DFT results

an NMR calculation (GIPAW in r2SCAN-L) predicts that CdGaBO₄ (No. 82) (element: Ga) has a maximum ⁷¹Ga magnetic shielding span Ω of 30 ppm.